Calculated properties

DFT (PBEsol) predicts that Cu3AuLi6 (#5) has an atomic volume of 13 A^3/atom.
rev-vdW-DF2 gives NbWS2Se2 (#6) an atomic volume of 20 A^3/atom.
DFT (PBEsol) gives Zr2TiWN4 (#12) ((100)-plane biaxial strain: -1.5%) an atomic volume of 10 A^3/atom.
DFT (PBEsol) predicts that CoPd3 (#166) (10 GPa) has an atomic volume of 13 A^3/atom.
r2SCAN+D3(BJ)-ATM predicts that monoclinic Cu2SiS3 ((001)-plane biaxial strain: +3%) has an atomic volume of 18 A^3/atom.
r2SCAN+D3(BJ) predicts that SnPt2S3Se3 (#156) has an atomic volume of 21 A^3/atom.
PET-MAD-S 1.6 (machine-learned potential) gives SiGe3 (#156) ((0001)-plane biaxial strain: +1.5%) an atomic volume of 23 A^3/atom.
MACE-MPA-0 (machine-learned potential) predicts that LaCuPO (#166) has an atomic volume of 17 A^3/atom.